First-principles data

In2Ga4O9 (C2/m); HSE06, on the structure from r2SCAN, of the electrons alone, at long wavelengths; Δn (HSE06) 0.059; HSE06 refractive index 1.910
hexagonal GdInO3; HSE06, on the structure from r2SCAN, of the electrons alone, at long wavelengths; Δn (HSE06) 0.019; HSE06 refractive index 1.976
In2Se5 (C2/m); HSE06, on the structure from r2SCAN+rVV10, of the electrons alone, at long wavelengths; Δn (HSE06) 1.113; HSE06 refractive index 3.026
Ga5As3Se3 (Pmm2); HSE06, on the structure from r2SCAN+rVV10, of the electrons alone, at long wavelengths; Δn (HSE06) 0.030; HSE06 refractive index 2.903
GdAlO3 perovskite; HSE06, on the structure from r2SCAN, of the electrons alone, at long wavelengths; Δn (HSE06) 0.029; HSE06 refractive index 1.982
CdGa2Se4 (I4/m); HSE06, on the structure from r2SCAN+rVV10, of the electrons alone, at long wavelengths; Δn (HSE06) 0.089; HSE06 refractive index 2.548
SnAs4O12 (Pbcn); HSE06, on the structure from r2SCAN, of the electrons alone, at long wavelengths; Δn (HSE06) 0.042; HSE06 refractive index 1.620
KBaGdWO6 (F-43m); HSE06, on the structure from r2SCAN, of the electrons alone, at long wavelengths; Δn (HSE06) 0.000; HSE06 refractive index 2.029
La2GaN3 (C2/c); HSE06, on the structure from r2SCAN, of the electrons alone, at long wavelengths; Δn (HSE06) 0.137; HSE06 refractive index 2.655
Ge2SeS2 (Cc); HSE06, on the structure from r2SCAN+rVV10, of the electrons alone, at long wavelengths; Δn (HSE06) 0.572; HSE06 refractive index 2.411
Ca2Hf7O16 (R-3); HSE06, on the structure from r2SCAN, of the electrons alone, at long wavelengths; Δn (HSE06) 0.017; HSE06 refractive index 1.996
CdAl4As4S (P1); HSE06, on the structure from r2SCAN, of the electrons alone, at long wavelengths; Δn (HSE06) 0.054; HSE06 refractive index 2.784
Zn2Te3O8 (C2/c); HSE06, on the structure from r2SCAN, of the electrons alone, at long wavelengths; Δn (HSE06) 0.239; HSE06 refractive index 1.962
K2Sb4S7 (C2/c); HSE06, on the structure from r2SCAN+rVV10, of the electrons alone, at long wavelengths; Δn (HSE06) 0.375; HSE06 refractive index 2.515
Hf3SnO8 (P2); HSE06, on the structure from r2SCAN, of the electrons alone, at long wavelengths; Δn (HSE06) 0.062; HSE06 refractive index 2.020
Rb2TaF7 (Pmmn); HSE06, on the structure from r2SCAN, of the electrons alone, at long wavelengths; Δn (HSE06) 0.014; HSE06 refractive index 1.405
MgB2O4 (C2/c); HSE06, on the structure from r2SCAN+rVV10, of the electrons alone, at long wavelengths; Δn (HSE06) 0.037; HSE06 refractive index 1.682; vs lab value: MgB2O4 (phase not stated): refractive index 1.605 (at 589 nm, least principal value)
Na3LiWO5 (P-1); HSE06, on the structure from r2SCAN, of the electrons alone, at long wavelengths; Δn (HSE06) 0.077; HSE06 refractive index 1.758
Ti3GeO8 (Cmmm); HSE06, on the structure from r2SCAN+rVV10, of the electrons alone, at long wavelengths; Δn (HSE06) 0.190; HSE06 refractive index 2.345
PbPo (Fm-3m); HSE06, on the structure from r2SCAN+rVV10, of the electrons alone, at long wavelengths; Δn (HSE06) 0.000; HSE06 refractive index 5.719
RbAg2PO4 (I-42m); HSE06, on the structure from r2SCAN, of the electrons alone, at long wavelengths; Δn (HSE06) 0.025; HSE06 refractive index 1.775
AgGaSnSe4 (I-4); HSE06, on the structure from r2SCAN, of the electrons alone, at long wavelengths; Δn (HSE06) 0.021; HSE06 refractive index 2.613
Ge4SeS3 (P-1); HSE06, on the structure from r2SCAN+rVV10, of the electrons alone, at long wavelengths; Δn (HSE06) 0.130; HSE06 refractive index 3.282
Gd2ZrO5 (Cmcm); HSE06, on the structure from r2SCAN, of the electrons alone, at long wavelengths; Δn (HSE06) 0.046; HSE06 refractive index 1.882
chalcopyrite LiAlTe2; HSE06, on the structure from r2SCAN+rVV10, of the electrons alone, at long wavelengths; Δn (HSE06) 0.050; HSE06 refractive index 2.356
SbS2 (C2/m); HSE06, on the structure from r2SCAN+rVV10, of the electrons alone, at long wavelengths; Δn (HSE06) 0.908; HSE06 refractive index 3.163
Rb2PaF7 (C2/c); HSE06, on the structure from r2SCAN, of the electrons alone, at long wavelengths; Δn (HSE06) 0.012; HSE06 refractive index 1.516
CdGaAsS (Pmn2_1); HSE06, on the structure from r2SCAN+rVV10, of the electrons alone, at long wavelengths; Δn (HSE06) 0.113; HSE06 refractive index 2.745
CdAs2O6 (P-31m); HSE06, on the structure from r2SCAN, of the electrons alone, at long wavelengths; Δn (HSE06) 0.138; HSE06 refractive index 1.899
cristobalite-type BAsO4; HSE06, on the structure from r2SCAN, of the electrons alone, at long wavelengths; Δn (HSE06) 0.010; HSE06 refractive index 1.663; vs lab value: refractive index 1.68 (tetragonal, at 589 nm)
Rb2TeF7 (C2/c); HSE06, on the structure from r2SCAN, of the electrons alone, at long wavelengths; Δn (HSE06) 0.019; HSE06 refractive index 1.504
spinel ZnGa2O4 (Fd-3m); HSE06, on the structure from r2SCAN, of the electrons alone, at long wavelengths; Δn (HSE06) 0.000; HSE06 refractive index 1.912; vs lab value: refractive index 2.074 (spinel, single crystal, at 300 nm, ellipsometry)